Computed values

When Sr2ZnHfO5 (space group Ima2) is calculated with r2SCAN, the shear modulus is 58 GPa and the elastic modulus is 150 GPa.
We ran r2SCAN+U on Mg2HfV2O6 (space group Pnma) and found that its average volume per atom is 10.8 Å³/atom.